formula & space group & case & theory & remark & result \\
\hline
cyclo[C(C(C)(CH3))CHCHC(CH2)CHCH]* on Ru(0001) & - & - & r2SCAN+rVV10//rev-vdW-DF2 & the same calculation in rev-vdW-DF2 missed its lab check & formation energy with CH4(g) and H2(g) as reference states 8.03 eV \\
Si-terminated NbSi2(10-12) with an adlayer of CN & - & 1.53 nm² cell & optB88-vdW//rev-vdW-DF2 & not checked against measurements; the surface itself rearranges; lies above a mixture of thinner and denser layers in rev-vdW-DF2 & mean formation energy per adsorbate at 11.1 per nm², referenced to CH4(g), NH3(g) and H2(g) 2.32 eV \\
the fcc Cu(111) / C40 VSi2(0001) junction & - & listed from the bottom up, matched at 3:1 surface cells, strained by up to 1.7%, close-packed rows parallel & LDA + Landauer transport & the same calculation in r2SCAN missed its lab check on sharp joins of pure metals; an idealized interface; its magnetic state is unsure & resistance-area product 3.00 fΩ m²; average electron reflection coefficient, incident from the bottom Cu 80.6 %; averaged electron reflection probability from the overlying VSi2 side 50.0 %; Landauer G/A 0.2175 ×10¹⁵ S/m² \\
aqueous conversion of [ZrF3(H2O)5]⁺ (distorted square antiprismatic, singlet) to [ZrF3(H2O)4]⁺ (capped trigonal prismatic, singlet) & - & balanced by liquid water & PBE0-D3(BJ)/SMD//B3LYP-D4 with no outer waters & not checked against measurements & standard Gibbs free energy change at 25 °C -15.0 kJ mol⁻¹ \\
cubic Y2O3 & Ia-3 & Cl on O's site, in its lowest form at each charge & HSE06 & the supercell may bias an open shell's anisotropy; not checked against measurements & defect level E(0/-1) − E_v, hydrostatic strain with ΔV/V₀ = -1.5% 5.218 eV; defect level E(0/-1) − E_v, hydrostatic strain with ΔV/V₀ = +1.5% 5.141 eV; charge transition level ε(0/-1) relative to the VBM at -2% biaxial strain in the (001) plane, most favorable defect orientation 5.212 eV; charge transition level ε(0/-1) relative to the VBM at +2% biaxial strain in the (001) plane, most favorable defect orientation 5.102 eV; Fermi level above E_V at which the stable charge state changes between 0 and -1, for the lowest-energy defect orientation at -1% strain under uniaxial stress along [110] 5.185 eV; Fermi level above E_V at which the stable charge state changes between 0 and -1, for the lowest-energy defect orientation at +1% strain under uniaxial stress along [110] 5.167 eV \\
a-In–Ga–Zn–O with cation ratio In:Ga:Zn = 5:1:6 & - & O atom (bonded to 2 In and 2 Zn; to 1 In and 2 Zn without the defect; 2.81 Å from the defect) at an O vacancy holding one H (charge -1; as H on metal; the missing O was bonded to 2 In and 2 Zn; nearest metals Zn at 2.0 Å, Zn at 2.1 Å, In at 2.1 Å, In at 2.3 Å and In at 3.7 Å) & LAK on r2SCAN geometries & such values missed their lab check; a learned potential made the glass; metals trap two of the electrons, and in HSE06 such forms are almost never as stable as charge +1; includes a lasting rearrangement of the glass & NQCC C_Q for ¹⁷O -2.07 MHz \\
elementary step SiCl2N(CH3)2* + * → SiClN(CH3)2* + Cl* on NiSi2(111) with Si termination & - & - & rev-vdW-DF2 & this method missed its lab check & intrinsic activation energy of the surface step, from the adsorbed reactant 0.54 eV \\
HfNi2Sb & P63/mmc, hexagonal & r2SCAN structure & r2SCAN + Boltzmann transport with a constant relaxation time & this method missed its lab check on Hall coefficients for a constant mean free path; so anisotropic that a polycrystal's value can lie far from the mean & ordinary R_H at 295 K (H ∥ a, low-field limit, negative if electron-like) 3.93 ×10⁻¹⁰ m³/C; ordinary weak-field Hall coefficient at 295 K with the field along the c axis (negative for electron-like carriers) 8.42 ×10⁻¹⁰ m³/C; orientation-averaged normal Hall coefficient at 295 K (low field, negative for n-type conduction) 5.43 ×10⁻¹⁰ m³/C \\